amorphous SiO2 with a methylated surface, used as a model of SiOCH, having 2.8 Si-CH3 and 1.4 OH per square nanometer, dichlorobis(cyclopentadienyl)hafnium adsorbed, lateral cell area 1.45 nm², under 10 Pa of gas by transition-state theory on rev-vdW-DF2//r2SCAN+rVV10 (remark: not checked against measurements; one patch of a glass that a learned potential made; the slab may have a lower form) → log10 θeq of the intact molecule at 250 °C, neglecting reactions -7.4
hydroxylated monoclinic ZrO2(-111), with 4.5 bridging OH per nm², tetrakis(dimethylamido)zirconium adsorbed on a full inhibitor layer of acetic acid (bound by AcOH + OH* → C2H3O2* + H2O; 4.5 per nm²), less one molecule per cell,, 1.33 nm² cell, gas at 10 Pa by transition-state theory on r2SCAN+rVV10 (remark: not checked against measurements; with estimated vibrations) → log10 θeq of the intact molecule at 250 °C, neglecting reactions -7.7
Si(100)-(2×1) with H-Si-Si-H surface dimers (one H per dimer atom), SnCl4 adsorbed, lateral cell area 1.18 nm², under 10 Pa of gas by transition-state theory on ωB97M-V//r2SCAN+rVV10 (remark: not checked against measurements) → log10 θeq of the intact molecule at 250 °C, neglecting reactions -8.0
wz-CoO(0001) with 5.7 bridging OH nm⁻², as a model of the native oxide on cobalt, tricarbonyl(trimethylenemethane)ruthenium adsorbed, lateral cell area 1.40 nm², under 10 Pa of gas by transition-state theory on rev-vdW-DF2//r2SCAN+rVV10 (remark: not checked against measurements; this method nearly closes the oxide's gap) → log10 θeq of the intact molecule at 250 °C, neglecting reactions -9.7
disordered RuO2/Ru(0001) with 3.8 OH nm⁻², a stand-in for ruthenium's native oxide, tricarbonyl(trimethylenemethane)ruthenium adsorbed on a full inhibitor layer of aniline (bound by aniline + OH* → C6H6N* + H2O; 3.8 per nm²), less one molecule per cell,, lateral cell area 1.57 nm², under 10 Pa of gas by transition-state theory on rev-vdW-DF2//r2SCAN+rVV10 (remark: not checked against measurements; its electronic state is in doubt; one patch of a glass that a learned potential made; with estimated vibrations) → log10 θeq of the intact molecule at 250 °C, neglecting reactions -6.9
pristine (100) surface of TiN, tricarbonyl(trimethylenemethane)ruthenium adsorbed on a full inhibitor layer of pivalic acid (bound by tBuCOOH → C5H9O2* + ½ H2; 3.9 per nm²), lateral cell area 1.78 nm², under 10 Pa of gas by transition-state theory on rev-vdW-DF2//r2SCAN+rVV10 (remark: not checked against measurements; its electronic state is in doubt; the reference layer relaxed to a lower form; with estimated vibrations) → log10 θeq of the intact molecule at 250 °C, neglecting reactions -11.5
bare C54 TiSi2(001) surface, HfCl4 adsorbed on a full inhibitor layer of bis(dimethylamino)dimethylsilane (bound by SiMe2(NMe2)2 → SiC4H12N* + C2H6N*; 1.3 per nm²), lateral cell area 1.57 nm², under 10 Pa of gas by transition-state theory on rev-vdW-DF2//r2SCAN+rVV10 (remark: not checked against measurements; it binds more strongly between the inhibitors; the slab has a lower form; with estimated vibrations) → log10 θeq of the intact molecule at 250 °C, neglecting reactions -11.6
pristine (100) surface of TiC, MoCl5 adsorbed, lateral cell area 1.21 nm², under 10 Pa of gas by transition-state theory on r2SCAN+rVV10 (remark: not checked against measurements) → log10 θeq of the intact molecule at 250 °C, neglecting reactions 0.0
a-HfO2 surface (6.7 OH·nm⁻²) in the final state of MoF6 → MoF5* + F* (whose relaxed geometry includes transfer of one O from the surface to Mo), H2 adsorbed, lateral cell area 1.19 nm², under 10 Pa of gas by transition-state theory on HSE06-D3(BJ)//r2SCAN+rVV10 (remark: not checked against measurements; one patch of a glass that a learned potential made; the precursor's own reaction is doubtful) → log10 θeq of the intact molecule at 250 °C, neglecting reactions -8.0
bare Ru(0001) surface, HfCl4 adsorbed on a full inhibitor layer of 1,3-dimethylimidazol-2-ylidene (bound by IMe → C5H7N2* + ½ H2; 3.8 per nm²), less one molecule per cell,, lateral cell area 1.57 nm², under 10 Pa of gas by transition-state theory on optB88-vdW//r2SCAN+rVV10 (remark: not checked against measurements; with estimated vibrations) → log10 θeq of the intact molecule at 250 °C, neglecting reactions -4.8
Cu2O(100) with 5.6 bridging OH per nm² (a model of copper's native oxide), HfCl4 adsorbed on a full inhibitor layer of butanethiol (bound by BuSH + OH* → C4H9S* + H2O; 5.6 per nm²), less one molecule per cell,, 1.43 nm² cell, gas at 10 Pa by transition-state theory on r2SCAN+rVV10 (remark: not checked against measurements; with estimated vibrations) → log10 θeq of the intact molecule at 250 °C, neglecting reactions -9.5
bare W(110) surface, bis(cyclopentadienyl)dimethylhafnium adsorbed on a full inhibitor layer of (dimethylamino)trimethylsilane (bound by SiMe3(NMe2) → SiC5H14N* + ½ H2; 2.0 per nm²), lateral cell area 1.48 nm², under 10 Pa of gas by transition-state theory on optB88-vdW//r2SCAN+rVV10 (remark: not checked against measurements; with estimated vibrations) → log10 θeq of the intact molecule at 250 °C, neglecting reactions -6.9
amorphous Al2O3 with 7.2 OH per 100 Å² of surface, iodoethane adsorbed, lateral cell area 1.11 nm², under 10 Pa of gas by transition-state theory on optB88-vdW//r2SCAN+rVV10 (remark: not checked against measurements; one patch of a glass that a learned potential made; the slab has a lower form) → log10 θeq of the intact molecule at 250 °C, neglecting reactions -5.9
bare Mo(110), FC6H4NH2 adsorbed, 1.12 nm² cell, gas at 10 Pa by transition-state theory on r2SCAN+rVV10 → log10 θeq of the intact molecule at 250 °C, neglecting reactions 0.0
a-Si3N4 surface bearing 4.3 NH2 groups and 4.3 NH groups per nm², bis(tert-butylimido)bis(dimethylamido)molybdenum adsorbed on a full inhibitor layer of acetic acid (bound by AcOH + NH2* → C2H3O2* + NH3; 4.3 per nm²), lateral cell area 1.16 nm², under 10 Pa of gas by transition-state theory on HSE06-D3(BJ)//r2SCAN+rVV10 (remark: not checked against measurements; crowded by its periodic images; one patch of a glass that a learned potential made; the slab has a lower form; with estimated vibrations) → log10 θeq of the intact molecule at 250 °C, neglecting reactions -7.3
bare Cu(111) surface, bis(ethylcyclopentadienyl)ruthenium adsorbed on a full inhibitor layer of trichloro(propyl)silane (bound by Si(nPr)Cl3 → SiC3H7Cl2* + Cl*; 2.0 per nm²), lateral cell area 1.48 nm², under 10 Pa of gas by transition-state theory on rev-vdW-DF2//r2SCAN+rVV10 (remark: not checked against measurements; with estimated vibrations) → log10 θeq of the intact molecule at 250 °C, neglecting reactions -7.6